Within DD-PBE0 on HSE06 geometries, a Cl atom occupying a C lattice site complexed with H at an interstitial site in 4H-silicon carbide (4H polytype, charge -1, spin 1/2, on the hexagonal site of C, about C1 symmetry, nucleus: C with 4 Si at 1.84 to 1.89 Å, 1.84 Å from the atom with the most spin) is found to have a carbon-13 contact hyperfine coupling of 20.9 MHz, a dipolar ¹³C hyperfine coupling constant T (A∥ = a_iso + 2T) of 2.67 MHz and an atomic spin population (Voronoi partitioning) of 0.032 electrons.